DFT results

W2MoSi5Ge in #5 by PW91 → calculated bandgap 0.00 eV
α-GeSe in #62, 2D sheet, 2-layer slab by LDA (remark: doubtful) → cleaving energy 0.42 J/m2
CdHgTe2 in Cm, neutral Cd vacancy (site 1 of 3), 36-atom cell by r2SCAN → calculated largest gap near E_F 0.476 eV, calculated HOMO-LUMO gap 0.000 eV
TiMoSi2 in #44 by LDA → mean density of states in a window of roughly ±0.2 eV centred on E_F 0.418 states/eV per atom, average Fermi velocity 4.621 10⁵ m/s
BaMg2PbSb in #25 by PBEsol → ρ 5.791 g/cm3, mean nearest-neighbour (NN) spacing 3.030 Å, lattice constant a 5.087 Å, lattice parameter b 5.087 Å, c lattice constant 11.41 Å, average distance from Pb to its 4 nearest neighbors 2.900 Å
In3Al5P8 in #8, Sb-on-P substitution (Sb_{P}) (site 8 of 8), 1/16 substitution by PBEsol → lattice constant a 26.22 Å, lattice parameter b 4.005 Å, c lattice constant 6.931 Å, average distance from the impurity site to the 4 nearest atoms 2.614 Å, ΔV/V (per-atom volumes) 2.284 %
W3S4Se2 in #156, neutral S vacancy (V_{S}) (site 1 of 4), calculated in a cell of 36 atoms by PBE+D3(BJ) → mean outward NN displacement Δr around the defect -0.059 Å, largest atomic shift in the host crystal 0.062 Å
AlBN2 in #8, (010) slab, 6.7 Å thick by PBE → E_vac − E_VBM 4.97 eV
Zr2CS MAX phase in #194, (11-20) slab, 5.1 Å thick by r2SCAN (remark: doubtful: it includes the strain energy of another functional's geometry) → surface formation energy 2.30 J/m2
CrVO3 in #161, neutral Cr vacancy (Vac_{Cr}), calculated in a cell of 40 atoms by PBEsol → mean density of states in a window of roughly ±0.4 eV centred on E_F 0.404 states/eV per atom, spin polarization around the Fermi energy -86.57 %, net spin magnetic moment per cell 8 μB, largest local magnetic moment (spin contribution) 2.112 μB
In2Ga2AlAs5 in #160, (11-20) slab, 8.2 Å thick by PBEsol → mean nearest-neighbour (NN) spacing 2.476 Å, film thickness measured between the outermost atomic centers 7.087 Å, shortest nearest-neighbor distance 2.424 Å
TiNbC2 in #166, (10-10) slab, 5.4 Å thick by PBEsol (remark: doubtful: it includes the strain energy of another functional's geometry) → surface formation energy 3.94 J/m2